According to PET-OMat-S (machine-learned potential), LiMn4O8 in R-3m has a lowest optical phonon at the zone centre (negative if imaginary) of -487.9 cm⁻¹. At the PET-OMat-S (machine-learned potential) level, GeSi₆C in No. 6 (+3% (010) biaxial strain) shows a volume of 19 Å³/atom.